{"formula": "hexagonal Hf₂GeN", "sg": "No. 194", "xc": "AM05", "density of states within about 0.4 eV of the Fermi energy [states/eV per atom]": 0.382}
{"formula": "rhombohedral Co₂Ni₂Cu₃", "sg": "No. 166", "case": "platinum substituting for nickel, x_Pt = 25%", "xc": "DFT-r2SCAN", "density of states within about 0.4 eV of the Fermi energy [states/eV per atom]": 0.723, "DOS spin polarization near EF [%]": -61.53, "total magnetic moment per cell [Bohr magnetons]": 9.633, "largest on-site spin moment [Bohr magnetons]": 1.966}
{"formula": "tetragonal La₂Ni₄GeSb₃", "sg": "No. 115", "case": "arsenic substituting for antimony (4-fold site), sublattice concentration 1/12", "xc": "DFT-PBEsol", "density of states within about 0.4 eV of the Fermi energy [states/eV per atom]": 0.533}
{"formula": "monoclinic MgTi₅N₆", "sg": "No. 12", "xc": "DFT-r2SCAN", "density of states within about 0.4 eV of the Fermi energy [states/eV per atom]": 0.319}